DFT results

compound  case  theory  result
gaseous AsHCl2  name: dichloroarsine  ωB97X-D3(BJ)  As–H interatomic distance 1.521 Å; distance between the central As atom and a coordinating Cl atom 2.166 Å; Cl–As–Cl interatomic angle 100 °; θ(Cl–As–H) 94 °
gaseous AsH2(iPr)  name: isopropylarsine  ωB97X-D3(BJ)  distance between the central As atom and a coordinating H atom 1.522 Å; distance between the central As atom and a coordinating C atom 1.974 Å; smallest C–As–H bond angle 96 °; ∠(C–As–H)_max 97 °; H–As–H interatomic angle 93 °